Within DFT (r2SCAN), the neutral Sc vacancy (site 7 of 7) in Sc₁₄HfTi (Amm2, orthorhombic) (32-site supercell) is found to have an average outward breathing displacement of the defect's nearest neighbours of 0.004 Å and a maximum atomic displacement in the host lattice of 0.206 Å.
Within DFT (r2SCAN), neutral antisite Ni on the Si sublattice (9-fold site) in Hf₂ZrNi₄Si₄ (C2/m, monoclinic) (33-site supercell) is found to have an average outward breathing displacement of the defect's nearest neighbours of -0.018 Å and a maximum atomic displacement in the host lattice of 0.127 Å.
A neutral W-on-Be antisite (site 2 of 2) in C14 Be2W (P63/mmc) (36-atom cell) was studied in DFT (r2SCAN), where its average outward breathing displacement of the defect's nearest neighbours equals 0.124 Å and its maximum atomic displacement in the host lattice equals 0.140 Å.
The neutral Pb vacancy (site 2 of 3) in MgPb₃Se₂Te₂ (R3m, rhombohedral) (32-site supercell) was studied in DFT (r2SCAN), where its average outward breathing displacement of the defect's nearest neighbours equals 0.036 Å and its maximum atomic displacement in the host lattice equals 0.193 Å.
Within DFT (r2SCAN), the neutral Pd vacancy (next to 1 Ge and 5 Si) in Pd₃Ni₃GeSi₅ (P4mm, tetragonal) (48-site supercell) is found to have an average outward breathing displacement of the defect's nearest neighbours of -0.122 Å and a maximum atomic displacement in the host lattice of 0.196 Å.
Within DFT (r2SCAN), neutral antisite Mn on the Sb sublattice in CrMnSb₂O₈ (Cmmm, orthorhombic) (24-site supercell) (remark: not the ground state) is found to have an average outward breathing displacement of the defect's nearest neighbours of -0.034 Å and a maximum atomic displacement in the host lattice of 0.081 Å.
Neutral antisite Cs on the Au sublattice in CsAuTe (Pmma, orthorhombic) (24-site supercell) was studied in hybrid DFT (HSE06), where its average outward breathing displacement of the defect's nearest neighbours equals 0.088 Å and its maximum atomic displacement in the host lattice equals 0.882 Å.
Within DFT (r2SCAN), the neutral Sn vacancy in Mg₃Ir₂RhSn₃ (P6̄2m, hexagonal) (27-site supercell) is found to have an average outward breathing displacement of the defect's nearest neighbours of -0.044 Å and a maximum atomic displacement in the host lattice of 0.250 Å.
Within DFT (r2SCAN), the neutral Al vacancy in Rh₂CoAl₄ (P4/mmm, tetragonal) (28-site supercell) is found to have an average outward breathing displacement of the defect's nearest neighbours of -0.014 Å and a maximum atomic displacement in the host lattice of 0.056 Å.
The neutral La vacancy in LaRh₄Ge₂ (P4₂/mnm, tetragonal) (28-site supercell) was studied in DFT (r2SCAN), where its average outward breathing displacement of the defect's nearest neighbours equals -0.048 Å and its maximum atomic displacement in the host lattice equals 0.389 Å.
Within DFT (r2SCAN), neutral antisite In on the Sc sublattice in ScHf₄In₅ (P4/mmm, tetragonal) (40-site supercell) is found to have an average outward breathing displacement of the defect's nearest neighbours of 0.044 Å and a maximum atomic displacement in the host lattice of 0.113 Å.
Within DFT (PBEsol), neutral antisite Al on the Fe sublattice in NbMnFeAl (F4̄3m, cubic) (32-site supercell) is found to have an average outward breathing displacement of the defect's nearest neighbours of 0.055 Å and a maximum atomic displacement in the host lattice of 0.064 Å.
Within DFT (r2SCAN), a neutral Ge-on-Nb antisite in ScGeNbO6 (P42nm) (36-atom cell) is found to have an average outward breathing displacement of the defect's nearest neighbours of -0.060 Å and a maximum atomic displacement in the host lattice of 0.092 Å.
A neutral Ru vacancy in RuIr7 (Fm-3m) (32-atom cell) was studied in DFT (r2SCAN), where its average outward breathing displacement of the defect's nearest neighbours equals -0.005 Å and its maximum atomic displacement in the host lattice equals 0.005 Å.
A neutral O vacancy (site 2 of 2) in Ca2VO3 (Immm) (36-atom cell) was studied in DFT (r2SCAN), where its average outward breathing displacement of the defect's nearest neighbours equals 0.017 Å and its maximum atomic displacement in the host lattice equals 0.060 Å.
Within DFT (r2SCAN), neutral antisite Ga on the Al sublattice in La₅Ga₄Al (P4/mmm, tetragonal) (40-site supercell) is found to have an average outward breathing displacement of the defect's nearest neighbours of -0.024 Å and a maximum atomic displacement in the host lattice of 0.043 Å.